First-principles data

gaseous CoCp(C4H6), name: (butadiene)(cyclopentadienyl)cobalt; ωB97M-V//ωB97X-D3(BJ) (remark: not checked against measurements; a ground state's spin is unsure); anion vertical detachment energy (the anion is rearranged) 0.90 eV
gaseous CoCp(CO)(N2), name: carbonyl(cyclopentadienyl)(dinitrogen)cobalt; B2GP-PLYP-D3(BJ)//ωB97X-D3(BJ) (remark: not checked against measurements; spin-contaminated); anion vertical detachment energy (the anion is in loosely held pieces) 1.09 eV
gaseous FeF(CO)3, name: tricarbonylfluoroiron; CCSD(T)//ωB97X-D3(BJ) (remark: not checked against measurements); anion vertical detachment energy 2.86 eV
gaseous MnCp(CO)2(CNMe), name: dicarbonyl(cyclopentadienyl)(methyl isocyanide)manganese; r²SCAN-D4//ωB97X-D3(BJ) (remark: not checked against measurements; the ion is at best metastable); anion vertical detachment energy 1.16 eV
gaseous CoCp(CO)(NCMe), name: (acetonitrile)(carbonyl)(cyclopentadienyl)cobalt; r²SCAN-D4//ωB97X-D3(BJ) (remark: not checked against measurements; another form is lower in this method); anion vertical detachment energy (the anion is in loosely held pieces) 1.95 eV
gaseous CuCl(NMe3), name: chloro(trimethylamine)copper; r²SCAN-D4//ωB97X-D3(BJ) (remark: not checked against measurements; the ion is at best metastable); anion vertical detachment energy (the anion is in loosely held pieces) 1.85 eV
gaseous Ru(MeCp)H, name: hydrido(methylcyclopentadienyl)ruthenium; CCSD(T)//ωB97X-D3(BJ) (remark: not checked against measurements; a ground state's spin is unsure); anion vertical detachment energy 0.71 eV
gaseous BCl2(NC4H8), name: dichloro(pyrrolidino)borane; ωB97M-V//ωB97X-D3(BJ) (remark: not checked against measurements; the ion is at best metastable); anion vertical detachment energy 0.62 eV
gaseous IrCp(OH2), name: aqua(cyclopentadienyl)iridium; CCSD(T)//ωB97X-D3(BJ) (remark: not checked against measurements); anion vertical detachment energy (the anion is in loosely held pieces) 1.73 eV